crystal	space group	case	functional	remark	result
WMoO5	Amm2, no. 38	(010) face, d_slab = 5.6 Å	vdW-DF2	-	density of states within about 0.2 eV of the Fermi level 0.300 states/eV per atom
YRu2Si2	I4/mmm, no. 139	(100) face, d_slab = 8.3 Å	DFT (PBEsol)	doubtful: the average over energy may be far from the value at the Fermi level itself, and can even change the other way	density of states within about 0.2 eV of the Fermi level 0.762 states/eV per atom
PtCu2	I4/mmm	(100) surface, 6.9 Å film	DFT (PBEsol)	-	density of states within about 0.2 eV of the Fermi level 0.486 states/eV per atom
Ta2BP	R-3m, no. 166	(11-20) face, d_slab = 10.0 Å	r²SCAN+rVV10	-	density of states within about 0.2 eV of the Fermi level 0.314 states/eV per atom
AuAg2	P-3m1, no. 164	(0001) face, d_slab = 14.5 Å	revPBE	-	density of states within about 0.2 eV of the Fermi level 0.294 states/eV per atom
MnFe6	C2/m, no. 12	(001) face, d_slab = 11.3 Å	DFT (PBE)	doubtful	density of states within about 0.2 eV of the Fermi level 1.252 states/eV per atom; spin polarisation near the Fermi level -7.70 %; largest spin moment on one atom 2.679 μB
NiCuAl	Imm2, no. 44	-	r2SCAN meta-GGA	-	density of states within about 0.2 eV of the Fermi level 0.452 states/eV per atom; mean Fermi velocity 6.426 10⁵ m/s
FeCo2	P-3m1, no. 164	(0001) face, d_slab = 12.1 Å	DFT (PBEsol)	-	density of states within about 0.2 eV of the Fermi level 1.291 states/eV per atom; spin polarisation near the Fermi level -59.25 %; largest spin moment on one atom 2.368 μB
gamma-MoC	P-6m2	-	DFT (PBE)	-	density of states within about 0.2 eV of the Fermi level 0.216 states/eV per atom; mean Fermi velocity 5.506 10⁵ m/s
Ti2CN	R-3m, no. 166	(11-20) face, d_slab = 4.5 Å	DFT-LDA	-	density of states within about 0.2 eV of the Fermi level 0.427 states/eV per atom
B20 NiSi	-	-	vdW-DF2	-	density of states within about 0.2 eV of the Fermi level 0.322 states/eV per atom
Ni3Au2	R-3m, no. 166	(10-11) face, d_slab = 7.0 Å	DFT (PBEsol)	-	density of states within about 0.2 eV of the Fermi level 1.391 states/eV per atom; spin polarisation near the Fermi level -69.57 %; largest spin moment on one atom 0.789 μB
AuIn2Sb2	P2/c, no. 13	(001) face, d_slab = 8.6 Å	DFT (PBEsol)	-	density of states within about 0.2 eV of the Fermi level 0.382 states/eV per atom
Ti2SiGe	P-6m2	(11-20) surface, 3.5 Å film	DFT-LDA	doubtful	density of states within about 0.2 eV of the Fermi level 0.459 states/eV per atom
Ag	-	(110) face, d_slab = 13.2 Å	DFT (PBEsol)	-	density of states within about 0.2 eV of the Fermi level 0.280 states/eV per atom
NiH	-	(001)-oriented slab, ≈9 Å thick, Ni → Co substitution at the outermost Ni sites	DFT-LDA	-	density of states within about 0.2 eV of the Fermi level 0.836 states/eV per atom; spin polarisation near the Fermi level -65.67 %; largest spin moment on one atom 1.270 μB
MoGe	P213	(001) surface, 9.9 Å film	DFT (PBEsol)	-	density of states within about 0.2 eV of the Fermi level 0.704 states/eV per atom
CoFe	Cmmm, no. 65	(010) face, d_slab = 4.0 Å	PW91	-	density of states within about 0.2 eV of the Fermi level 0.929 states/eV per atom; spin polarisation near the Fermi level -62.32 %; largest spin moment on one atom 2.720 μB
IrCoGeSi	P21, no. 4	(100) face, d_slab = 9.2 Å	optB88-vdW	-	density of states within about 0.2 eV of the Fermi level 0.779 states/eV per atom
Cr2TiS4	C2/m, no. 12	(001) face, d_slab = 10.6 Å	DFT (PBEsol)	-	density of states within about 0.2 eV of the Fermi level 0.703 states/eV per atom; spin polarisation near the Fermi level 26.63 %; largest spin moment on one atom 1.330 μB
Ru2Pt	Immm	(010) surface, 5.7 Å film	LDA+SOC	-	density of states within about 0.2 eV of the Fermi level 1.452 states/eV per atom
Ni3Sn4	C2/m, no. 12	-	DFT (PBEsol)	-	density of states within about 0.2 eV of the Fermi level 0.407 states/eV per atom
HfNbCN	P3m1, no. 156	(11-20) face, d_slab = 7.7 Å	DFT (PBE)	-	density of states within about 0.2 eV of the Fermi level 0.610 states/eV per atom
ordered Hf0.5Zr0.5SeTe	P2/m, no. 10	nanosheet, 1L nanosheet	PBE+D3(BJ)	-	density of states within about 0.2 eV of the Fermi level 0.191 states/eV per atom
Sc3CoC4	Immm	(100) surface, 5.1 Å film	PW91	-	density of states within about 0.2 eV of the Fermi level 0.878 states/eV per atom
CaBi2	Cmcm, no. 63	-	r2SCAN meta-GGA	doubtful	density of states within about 0.2 eV of the Fermi level 0.370 states/eV per atom
W	-	(001) film, about 14 Å thick, with Ta for the outermost W	DFT (PBE)	-	density of states within about 0.2 eV of the Fermi level 0.910 states/eV per atom
NbZrS2Te2	P2/m, no. 10	nanosheet, 1L nanosheet	optB88-vdW	doubtful: the k-mesh, or the interpolation on it, may be too coarse	density of states within about 0.2 eV of the Fermi level 0.645 states/eV per atom
VWN2	Imm2, no. 44	(100) face, d_slab = 8.5 Å	r2SCAN meta-GGA	-	density of states within about 0.2 eV of the Fermi level 0.382 states/eV per atom
CaLi2	-	(10-10)-oriented slab, thickness t ≈ 11 Å	r²SCAN+SOC	-	density of states within about 0.2 eV of the Fermi level 0.703 states/eV per atom
Hf3N2	R3m, no. 160	(11-20) face, d_slab = 9.6 Å	DFT (PBE)	-	density of states within about 0.2 eV of the Fermi level 0.615 states/eV per atom
TiSnSe4	P2/m, no. 10	nanosheet, 2-layer-thick film	r2SCAN meta-GGA	-	density of states within about 0.2 eV of the Fermi level 0.193 states/eV per atom